First-principles data

crystal, system, method, remark, apparent barrier (transition state vs. separated reactants) [eV], "inhibitor-induced shift in transition-state energy (inhibited minus uninhibited surface, each at its best site) [eV]"
monoclinic HfO2(-111) hydroxylated to 2.3 OH/nm² at terminal sites and 2.3 OH/nm² at bridging sites, "reaction O-H* + MoO2Cl2 → O-MoO2Cl* + HCl at a full inhibitor layer of butanethiol (bound by BuSH + OH* → C4H9S* + H2O; 3.8 per nm²), 1.31 nm² cell", optB88-vdW//r2SCAN+rVV10, "not checked against measurements; from a constrained structure, not a true saddle; the inhibitors move aside, over an unknown barrier; the products lie above the transition state", 0.30, 1.98